Task: estimate the r2SCAN result for the neutral Va$_{\mathrm{O}}$ defect (site 3 of 3) in Ti$_{2}$LaBa$_{2}$O$_{7}$ in I4/mmm (24-atom supercell, elemental reference states) (remark: doubtful: it includes the strain energy of another functional's geometry).
Answer: defect formation energy 6.29 eV

Q: What does MACE-MPA-0 (machine-learned potential) give for a neutral C interstitial in Ba4AgGe in C2/c (24-atom cell, from the pure elements)?
A: The defect formation energy is 1.44 eV.

Q: What does r2SCAN+SOC give for the neutral Va$_{\mathrm{Ba}}$ defect in Ga$_{2}$Ni$_{2}$Ba in Cmcm (30-atom supercell, elemental reference states) (remark: doubtful: it includes the strain energy of another functional's geometry)?
A: The defect formation energy is 3.32 eV.

Q: What does HSE06 give for the neutral Va$_{\mathrm{S}}$ defect (site 2 of 2) in Cu$_{2}$SrGeS$_{4}$ in P3$_{2}$21 (24-atom supercell, elemental reference states) (remark: doubtful: it includes the strain energy of another functional's geometry)?
A: The defect formation energy is 2.11 eV.

Task: estimate the BEEF-vdW result for the neutral Va$_{\mathrm{Zr}}$ defect (site 2 of 2) in SnZr$_{4}$C$_{2}$Se in P$\bar{6}$m2 (32-atom supercell, elemental reference states) (remark: doubtful).
Answer: defect formation energy 4.27 eV

Q: What does PET-OMAD-S (machine-learned potential) give for a neutral Mg-on-Ag antisite in Ba4MgAg2 in P63/mmc (42-atom cell, from the pure elements)?
A: The defect formation energy is 0.31 eV.

Task: estimate the TM result for a neutral Ni-on-Fe antisite (next to 2 Co, 4 Fe, 5 Ni and 1 Pd) in Fe6Co2PdNi3 in P2/m (24-atom cell, from the pure elements) (remark: doubtful: it includes the strain energy of another functional's geometry).
Answer: defect formation energy -0.14 eV

Task: estimate the r2SCAN result for the neutral Cs$_{\mathrm{i}}$ defect in TiCs$_{2}$Sb$_{2}$ in Ibam (30-atom supercell, elemental reference states).
Answer: defect formation energy 0.05 eV

Q: What does SOGGA give for the neutral Ga$_{\mathrm{Ni}}$ defect (next to 6 Ga, 1 Ge and 6 Ni) in Ga$_{3}$Ni$_{4}$Ge in R3 (32-atom supercell, elemental reference states) (remark: doubtful: it includes the strain energy of another functional's geometry)?
A: The defect formation energy is 1.89 eV.

Task: estimate the r2SCAN result for the neutral Pb$_{\mathrm{i}}$ defect in Pb$_{7}$SSe$_{2}$Te$_{4}$ in P1 (28-atom supercell, elemental reference states) (remark: doubtful: it includes the strain energy of another functional's geometry).
Answer: defect formation energy 2.73 eV

Task: estimate the r2SCAN result for a neutral H interstitial in Ti2Nb8Ge3Si3 in P1 (32-atom cell, from the pure elements).
Answer: defect formation energy -0.29 eV

Q: What does PBEsol give for the neutral Va$_{\mathrm{Te}}$ defect in Sr$_{4}$SbTe$_{3}$ in Pm$\bar{3}$m (32-atom supercell, elemental reference states)?
A: The defect formation energy is 1.76 eV.

Task: estimate the PBEsol result for a neutral Zn vacancy in a sheet of SnZnSeTe (36-atom cell, from the pure elements).
Answer: defect formation energy 1.46 eV

Q: What does r2SCAN+D3(BJ) give for the neutral Va$_{\mathrm{Ti}}$ defect (next to 3 C, 1 N and 2 O) in Ti$_{8}$C$_{4}$NO$_{3}$ in R$\bar{3}$m (32-atom supercell, elemental reference states) (remark: doubtful: it includes the strain energy of another functional's geometry)?
A: The defect formation energy is 4.49 eV.

Task: estimate the MACE-MPA-0 (machine-learned potential) result for a neutral P vacancy (site 2 of 5) in TaNb5AsP5 in P1 (48-atom cell, from the pure elements).
Answer: defect formation energy 3.32 eV

Q: What does MACE-MPA-0 (machine-learned potential) give for the neutral Va$_{\mathrm{Ta}}$ defect in W$_{2}$TaTi$_{2}$N$_{5}$ in P3m1 (40-atom supercell, elemental reference states)?
A: The defect formation energy is 1.78 eV.

Q: What does HSE06 give for the neutral Va$_{\mathrm{Hf}}$ defect (site 2 of 4) in TaHf$_{4}$VC$_{6}$ in P1 (36-atom supercell, elemental reference states) (remark: doubtful: it includes the strain energy of another functional's geometry)?
A: The defect formation energy is 7.73 eV.

Q: What does PBEsol+D3(BJ) give for a neutral Ba vacancy in Ba2Se3 in Cmc21 (30-atom cell, Se-rich) (remark: doubtful: it includes the strain energy of another functional's geometry)?
A: The defect formation energy is 1.12 eV.

Q: What does PET-OMat-S (machine-learned potential) give for a neutral Cu vacancy in MgYNiCu in F-43m (32-atom cell, from the pure elements)?
A: The defect formation energy is 0.22 eV.

Q: What does GAM give for a neutral Cu-on-Yb antisite in YbCu2 in P63/mmc (36-atom cell, Yb-rich) (remark: doubtful: it includes the strain energy of another functional's geometry)?
A: The defect formation energy is 0.06 eV.

Task: estimate the WC result for the neutral Va$_{\mathrm{Ga}}$ defect (site 4 of 5) in ordered BaIn$_{0.5}$Ga$_{3.5}$ in P$\bar{4}$m2 (30-atom supercell, elemental reference states) (remark: doubtful: it includes the strain energy of another functional's geometry).
Answer: defect formation energy 1.42 eV

Task: estimate the r2SCAN result for the neutral Va$_{\mathrm{Sb}}$ defect (site 1 of 4) in In$_{3}$AsSb$_{2}$ in P3m1 (36-atom supercell, elemental reference states) (remark: doubtful).
Answer: defect formation energy 2.51 eV

Task: estimate the r2SCAN result for a neutral La vacancy in La2Ir4GeAs3 in P-4m2 (30-atom cell, from the pure elements).
Answer: defect formation energy 4.77 eV

Task: estimate the r2SCAN result for the neutral Va$_{\mathrm{Pd}}$ defect (site 2 of 5) in Ag$_{3}$Pd$_{12}$Rh in P4/mmm (32-atom supercell, elemental reference states).
Answer: defect formation energy 1.14 eV

Q: What does rVV10 give for the neutral Va$_{\mathrm{Be}}$ defect in ordered BeCl$_{1.5}$I$_{0.5}$ in Cm (36-atom supercell, elemental reference states)?
A: The defect formation energy is 4.08 eV.

Task: estimate the r2SCAN result for a neutral In vacancy in InAl3P3Sb in R3m (32-atom cell, from the pure elements).
Answer: defect formation energy 4.03 eV

Q: What does PET-OMat-S (machine-learned potential) give for the neutral Ni$_{\mathrm{Fe}}$ defect (next to 4 Co, 4 Ni and 4 Pt) in Ni$_{3}$Pt$_{2}$CoFe$_{2}$ in P4mm (32-atom supercell, elemental reference states)?
A: The defect formation energy is 0.39 eV.

Q: What does HSE06 give for the neutral Va$_{\mathrm{Ba}}$ defect in Au$_{2}$MgCaBa in I$\bar{4}$m2 (25-atom supercell, elemental reference states) (remark: doubtful: it includes the strain energy of another functional's geometry)?
A: The defect formation energy is 2.25 eV.

Task: estimate the r2SCAN+rVV10 result for the neutral Va$_{\mathrm{Rb}}$ defect in ThRb$_{2}$Cl$_{2}$I$_{4}$ in C2/m (36-atom supercell, elemental reference states) (remark: doubtful: it includes the strain energy of another functional's geometry).
Answer: defect formation energy 4.87 eV

Q: What does r2SCAN give for the neutral Va$_{\mathrm{N}}$ defect (next to 1 Ge and 3 Si) in Sn$_{2}$GeSi$_{3}$N$_{8}$ in R3m (28-atom supercell, elemental reference states)?
A: The defect formation energy is 3.41 eV.

Q: What does PBEsol give for a neutral V-on-Nb antisite in NbVO5 in C2 (28-atom cell, from the pure elements) (remark: doubtful)?
A: The defect formation energy is 2.07 eV.

Q: What does LDA give for the neutral Va$_{\mathrm{Zr}}$ defect in a sheet of TiZr$_{2}$S$_{6}$ (27-atom supercell, elemental reference states) (remark: doubtful: it includes the strain energy of another functional's geometry)?
A: The defect formation energy is 6.40 eV.